| formula | symmetry | system | functional | remark | result |
|---|---|---|---|---|---|
| amorphous In-Zn-O with In:Zn = 1:2 | - | O atom (bonded to 3 Zn; to 1 In and 3 Zn without the defect; 1.61 Å from the defect) at interstitial H (charge +1; as a hydroxyl; nearest metals Zn at 2.2 Å, In at 2.5 Å, In at 2.7 Å, Zn at 2.8 Å and Zn at 2.9 Å) | r2SCAN meta-GGA | not checked against measurements; a learned potential made the glass; without the cell's charged background, about 0.2 eV higher per unit of positive charge; with the core hole its sign may differ | initial-state O 1s binding energy relative to the average for oxygen in the defect-free film -0.44 eV; O 1s binding energy shift in the initial-state approximation, relative to the same atom without the defect -0.27 eV |
| complex of one oxygen vacancy and 2 hydrogen atoms near the a-HfO2/a-SiO2 interface | - | 5.5 Å into the amorphous HfO2 from interface 1 | r2SCAN meta-GGA | one site in one model; a metastable level in HSE06; the same calculation in HSE06 missed its lab check | E(+2/+1) − EV, with EV of amorphous HfO2 4.06 eV; E(+1/0) − EV, with EV of amorphous HfO2 1.61 eV |
| the reaction CH3CH2OH* → CH2CH2OH* + H* on Mo(110) precovered with 1.1 PhMe per nm² | - | 1.75 nm² cell | RPBE//rev-vdW-DF2 | any barrier to entering the layer is left out | transition-state level on the energy profile, with the gas-phase reactant as zero 0.90 eV |
| inward migration of nitrogen at the stepped (211) surface of rhodium | - | the most weakly bound atom of an adsorbed layer of 9.9 N atoms/nm² (7 per cell), with the others left on the surface, from its most stable site up to 2.15 Å deep to that 2.15 to 4.3 Å deep | rev-vdW-DF2 | not checked against measurements; a whole plane shifted sideways, so it may depend on the slab's size | Ea (overall, without ZPE) 1.50 eV; shift in activation energy due to zero-point vibrations -0.02 eV; pre-exp. factor (300 °C) 7.4e+12 s⁻¹ |
| monoclinic Ga2O3 | - | palladium replacing gallium (Pd_Ga), charge 0, spin 1/2, on the Ga site with 6 O at a mean 2.00 Å, about C1 symmetry, nucleus: O with 2 Ga at 1.84 to 1.95 Å and 1 Pd at 2.02 Å, 2.02 Å from the atom with the most spin | r²SCAN on HSE06 geometries | - | ¹⁷O quadrupole coupling constant 6.60 MHz; net spin within the atom's Voronoi cell 0.026 electrons |
| interstitial H near the interface of Si3N4 on the polar faces of GaN | - | 4.7 Å into the amorphous Si3N4 from interface 2, the N face, (000-1), of GaN against Si3N4, bonded to 1 N at charge +1, bonded to 1 Si at charge -1 | HSE06 hybrid DFT | one site in one model; this method missed its lab check | E(+1/-1) − EV, with EV of GaN 3.15 eV; E_CBM(GaN) − ε(+1/-1) 0.06 eV; E(+1/-1) − EV, with EV of amorphous Si3N4 2.73 eV; trap level (+1/-1) below EC of a-Si3N4 1.71 eV |
| alpha-quartz SiO2 | - | carbon–phosphorus defect pair (C_O–P_Si), net spin 0 μB at charge +3 and 1 μB at charge +2 | HSE06 hybrid DFT | one charge is never the lowest (negative U); the pair isn't bound at some charges; an unsure charge correction; one vibration describes it poorly; such values missed their lab check | Huang–Rhys factor for lattice relaxation after the charge-state change +2 → +3, evaluated in charge state +3 91; effective mode energy in charge state +3, one-dimensional +3/+2 configuration coordinate 17 meV; Huang–Rhys factor for lattice relaxation after the charge-state change +3 → +2, evaluated in charge state +2 53; effective mode energy in charge state +2, one-dimensional +3/+2 configuration coordinate 49 meV; luminescence band width at 0 K for capture of an electron by the defect with charge +3 0.52 eV |
| amorphous In-Ga-O with In:Ga = 1:2 | - | O atom (bonded to 1 In and 2 Ga; to 1 In and 3 Ga without the defect; 3.20 Å from the defect) at an O vacancy (charge +2; the missing O was bonded to 2 In and 1 Ga; nearest metals In at 2.1 Å, Ga at 2.2 Å, In at 2.5 Å, In at 2.9 Å and In at 3.1 Å) | HSE06 on r²SCAN geometries | such values missed their lab check; a learned potential made the glass; includes a lasting rearrangement of the glass; the sign means little, as η is near 1 | ¹⁷O quadrupolar coupling constant C_Q 3.96 MHz |
| H/Si(100)-(2×1) (two H per dimer, one on each atom) | - | one impact of a neutral 50 eV Ar atom, incident at 55° from the normal, on a line that passes 1.74 Å from H 1.4 Å above the top and 0.54 Å from H 1.4 Å above the top, slab at 0 K, depths below the host's highest atom, negative above it | r²SCAN molecular dynamics | one trajectory, not a mean | shortest projectile–atom distance in the 175.2 fs snapshot 3.21 Å |
| zinc blende Si0.5Ge0.5 | - | vacancy–oxygen defect pair (V_Ge–O_i), an ordered alloy, charge 0, C2v symmetry, local vibrational mode: the 5th highest of 5, in a phonon gap | r2SCAN meta-GGA | - | proportion of the vibrational mode's kinetic energy localised on the oxygen of the defect 0.49; fraction of the mode's kinetic energy on a nearby Ge atom (largest contribution among 4 such atoms) 0.08; mode kinetic energy fraction on the 2nd-largest contributor of 4 nearby Ge atoms 0.07; squared amplitude of the normalized mass-weighted eigenvector on a nearby Ge atom (3rd largest value among 4 such atoms) 0.07; modal KE fraction (nearby Ge, 4th highest value of 4) 0.07; higher of the kinetic energy distribution (KED) fractions for the 2 silicon atoms 1.69 Å from the defect's oxygen 0.03 |
| B-O bond breaking by aqueous H3PO4 etchant in a B(OH)2-OSi(OH)3 cluster model of BSG (borosilicate glass) | - | 4 further explicit waters, etchant at 1 mol/L, associative path | ωB97M-V/SMD//B3LYP-D4 | this method missed its lab check | Gibbs free energy of the product complex relative to the separated reactants at 25 °C 30.8 kJ mol⁻¹ |
| Cl on O's site in a stack of amorphous Ta2O5 between TiN(001) electrodes with 5.2 more O per nm² | - | 2.2 Å from the electrode's outer plane at interface 1, at a site bonded to 1 Ta + 1 Ti, 8.6×10¹³ per cm² | LAK | one site in one model | ΔN_Bader of the electrode due to the defect (positive for electrons gained) 0.39; Q_Bader(Cl) -0.65 e |
| wurtzite GaN | P63mc | Ag on Ga's site, charge -1, spin 1/2, about C3v symmetry, nucleus: Ag with 4 N at 2.14 to 2.20 Å, part of the defect, 2.14 Å from the atom with the most spin | PBEsol on HSE06 geometries | transition-metal guests' couplings missed their lab check; the orbital term is left out, and may be large | isotropic ¹⁰⁷Ag hf constant 36.6 MHz; b(¹⁰⁷Ag) (A∥ = a + 2b) -24.7 MHz |
| reaction Ru(Me-amd)2(CO)2* → Ru(Me-amd)2(CO)* + CO* on Al-terminated RuAl(100) precovered with 4.3 C2H5 per nm² | - | 1.61 nm² cell, Me-amd: N,N'-dimethylacetamidinate | rev-vdW-DF2 | - | Ru-C bond length in the transition state (breaking bond) 2.54 Å; imaginary frequency of the transition state (magnitude, rigid slab) 102 1/cm; q_Bader(ads) at the TS -2.76 e; zero-point energy correction to the forward activation energy 0.02 eV |
| hydroxylated rutile SnO2(110), with 4.7 terminal OH and 4.7 bridging OH per nm² | - | etch step *Sn + *OH + HCl(g) + H2O(g) → *Sn-Cl + H2O(g) + H2O(g) (HCl turning OH into H2O, with H2O as the proton's relay), 1.29 nm² cell | HSE06-D3(BJ)//r²SCAN+rVV10 | not checked against measurements; a barrierless path may exist; may be too low, as electrons may enter the slab's coarsely sampled conduction band; sensitive to the slab's thickness | ΔE‡ from an intermediate 0.62 eV |
| Ge-I | - | platinum interstitial (Pt_i), neutral | PBEsol (partly with r²SCAN force constants) + T-matrix and Boltzmann transport | the same calculation in r2SCAN missed its lab check; from a small supercell, whose images affect the defect strongly; the host's gap nearly or wholly closes in this functional; rough, as an atom is too loosely held to be harmonic; sensitive to a small gap between the defect's levels | critical defect concentration for a 10% drop in κL at 300 K 2.9e+18 cm^-3; critical defect concentration for a 50% drop in κL at 300 K 7.2e+19 cm^-3 |